First-principles data

When CaY3H6 [R-3m] is calculated with r2SCANh, the theoretical VBM–CBM gap is 0.00 eV. We ran r²SCAN on CaMoO6Ra2 [Fm-3m] and found that its theoretical VBM–CBM gap is 2.52 eV. We ran r²SCAN on Ga5Mg2Ni6 [Pm-3] and found that its theoretical VBM–CBM gap is 0.00 eV. We ran HSE06+D3 on C26H26O2N10S14 [P-1] and found that its theoretical VBM–CBM gap is 1.98 eV.